Na$_3$Fe(SO$_4$)$_3$ (space group R-3) by r2SCAN+U → mean Bader basin volume V$_{Bader}$ of Na 9.1 Å³, mean Bader basin volume V$_{Bader}$ of Fe 7.5 Å³, mean Bader basin volume V$_{Bader}$ of S 3.5 Å³, mean Bader basin volume V$_{Bader}$ of O 15.9 Å³
LaPtCuGa2 (space group P4/nmm) by r2SCAN meta-GGA → mean Bader basin volume V$_{Bader}$ of La 21.6 Å³, mean Bader basin volume V$_{Bader}$ of Pt 25.4 Å³, mean Bader basin volume V$_{Bader}$ of Cu 16.7 Å³, mean Bader basin volume V$_{Bader}$ of Ga 15.8 Å³
La$_2$SnCl$_2$ (space group P-3m1) by r2SCAN+rVV10 → mean Bader basin volume V$_{Bader}$ of La 24.0 Å³, mean Bader basin volume V$_{Bader}$ of Sn 45.8 Å³, mean Bader basin volume V$_{Bader}$ of Cl 29.1 Å³
Y$_4$Al$_5$Si$_2$ (space group P2/m) by r2SCAN meta-GGA → mean Bader basin volume V$_{Bader}$ of Y 17.0 Å³, mean Bader basin volume V$_{Bader}$ of Al 23.2 Å³, mean Bader basin volume V$_{Bader}$ of Si 26.8 Å³